glassy HfOF2, top Hf atom (originally bonded to 6 F) carrying 2 Cl (the surface has 2 F fewer), A = 1.39 nm² per surface cell
functional: r²SCAN+rVV10
remark: one site of one small amorphous model
Bader charge of the Hf atom: 2.71 e
total Bader charge on the ligands: -1.25 e
outward displacement of the Hf atom: -0.12 angstrom
shortest hafnium–surface bond length: 1.98 angstrom
remaining surface coordination of the Hf atom, ligands excluded: 4